Within HSE12s, Pd7Cu5 (C2/m) is found to have a calculated band gap of 0.00 eV.
Within r²SCAN, SnY (P2<sub>1</sub>/m, #11) is found to have a bulk modulus K of 69 GPa.